DFT results

K2CuAgHf2S6 in Amm2; MS-PBEl (remark: doubtful: it includes the strain energy of another functional's geometry); formation energy per atom -1.19 eV atom⁻¹
TaRu3B in Pm-3m, neutral Ru-on-B antisite, 40-atom cell; BLYP; density of states within about 0.4 eV of the Fermi energy 0.501 states/eV per atom
ScSb3Se3Te3 in Cm; B1WC; calculated widest DOS gap near the Fermi level EF 0.896 eV; calculated E_LUMO − E_HOMO 0.896 eV
TlRbC2O6 in R-3, neutral Tl monovacancy, calculated in a cell of 40 atoms; HSE06; calculated widest DOS gap near the Fermi level EF 2.538 eV; calculated E_LUMO − E_HOMO 0.000 eV; total spin moment per cell 3 μB; maximum local spin moment 0.194 μB
In4MnMgSe7S in Cm; r²SCAN (remark: doubtful: it includes the strain energy of another functional's geometry); alloy formation enthalpy from the R3m parent compounds MgMnIn4S8 and MgMnIn4Se8 8.995 meV atom⁻¹
Pt5W in Cmmm, (100) surface plane, 3.9 Å thick; r²SCAN; WF 5.44 eV
Sn6AuPd3 in R-3m, (11-20) surface plane, 6.6 Å thick; r²SCAN; surface energy per unit area 0.73 J m⁻²
Cu3Au-type SnPd3, Sc replacing Pd, 1 of 24 replaced; r²SCAN; energy of substitution -1.03 eV
Ni2HfSi2 in I4/mmm; HISS; density of states within about 0.4 eV of the Fermi energy 0.323 states/eV per atom
B2NP in Pmc21; PBEsol+D3(BJ); electron effective mass m* 0.37 m₀
U2SiGeO8 in I-4; PBEsol+SOC; magnetization M 0.28 μB per atom
ilmenite-type zinc metatitanate in R-3; HSE12s; calculated widest DOS gap near the Fermi level EF 5.297 eV; calculated E_LUMO − E_HOMO 5.297 eV; vs lab value: band gap = 3.06 eV
Ti3Al4C6 in R-3m, O replacing C (next to 3 Al and 3 Ti), 16.7% O doping; LDA (remark: doubtful: the average over energy may be far from the value at the Fermi level itself, and can even change the other way); density of states within about 0.4 eV of the Fermi energy 0.308 states/eV per atom
Mo4Nb3Ti in Pmmm, Hf replacing Nb (site 1 of 2), 8.33% Hf doping; GGA-PBEsol; density of states within about 0.4 eV of the Fermi energy 0.976 states/eV per atom
In2ScN3 in Immm, (010) surface plane, 11.6 Å thick; r²SCAN+rVV10+SOC; VBM depth below vacuum 4.27 eV
ZnRuTi2 in P4/mmm, neutral H interstitial, calculated in a cell of 32 atoms; WC; density of states within about 0.4 eV of the Fermi energy 0.580 states/eV per atom
W3ZrHf2C6 in C2/m, neutral W monovacancy (site 2 of 2), 24-atom cell, chemical potentials of the pure elements; r²SCAN-L (remark: doubtful: it includes the strain energy of another functional's geometry); formation energy E_f 3.28 eV
Y2CI2 in R-3m, ultrathin sheet, layer count 1; rSCAN; VBM depth below vacuum 5.36 eV
AuMgBa2 in R3m, (11-20) surface plane, 19.0 Å thick; vdW-DF-C09; WF 1.64 eV
NbHf2C3 in P-3m1, Sc replacing Nb, 1 of 4 replaced; rev-vdW-DF2 (remark: doubtful: it includes the strain energy of another functional's geometry); energy of substitution -0.32 eV
La8CoPd3 in R-3m; MACE-MPA-0 (machine-learned potential) (remark: doubtful: it relaxed to a cell whose proportions differ from the given one's by over 8%); C44 15.71 GPa; frequency of the highest optical mode at Γ in the computed cell 133.6 1/cm; νH 0.340; longitudinal wave velocity of the polycrystalline aggregate 2.652 km/s; vt (polycrystal) 1.306 km/s; elastic Debye temperature θD 136.4 K
MnNiGe in Pnma, (001) surface, 14.0 Å film; HSE06; calculated electronic band gap 0.00 eV
Ga3Co4Hf2 in C2/m; HSE06; density of states within about 0.2 eV of the Fermi energy 0.184 states/eV per atom; spin polarization near the Fermi level 21.33 %; maximum local spin moment 1.609 μB
HfTi2Sb in Cmcm, (001) surface, 7.8 Å film; r²SCAN+D3(BJ)-ATM; density of states within about 0.2 eV of the Fermi energy 1.211 states/eV per atom
PtY5S4 in I4/mmm, (100) surface plane, 7.8 Å thick; r²SCAN; surface energy per unit area 1.23 J m⁻²
MgZnC2N4 in I212121; GGA-PBEsol (remark: doubtful); harmonic mean of the directional hole effective masses 2.010 m₀
Hf2CN in P4/nmm, (110) surface plane, 9.1 Å thick; r²SCAN (remark: doubtful); WF 2.74 eV
ScIBr in P21/m, sheet, 2 layers; r²SCAN+D3(BJ); energy of cleavage 0.23 J m⁻²
Pd4P in I41/a; GGA-PBEsol; average volume per atom 14.4 Å3/atom
Nb4Ta2CN5 in C2/m, (100) surface plane, 11.3 Å thick; r²SCAN+SOC; surface energy per unit area 2.59 J m⁻²
Ga2Zn3Si3N8 in Cmm2; r²SCAN; cell parameter a 6.189 Å; b 6.210 Å; c-axis lattice parameter 8.925 Å
AlGa2Pd4Sc in R-3m, (10-10) surface plane, 5.1 Å thick; GGA-PBEsol; density of states within about 0.2 eV of the Fermi energy 0.372 states/eV per atom